Calculations on Cu3Ti-type Cu3Sn (upper face (101), I along [010], single grain, diffuse surfaces (p = 0), lattice parameters with a less than b) with r²SCAN + a Boltzmann size-effect model (remark: not checked against measurements; its bulk resistivity comes from a calculation that missed its lab check) yield a thin-film resistivity at 295 K (5 nm thick) of 15.0 μΩ cm, a thin-film resistivity at 295 K (10 nm thick) of 10.8 μΩ cm and a thin-film resistivity at 295 K (20 nm thick) of 8.48 μΩ cm.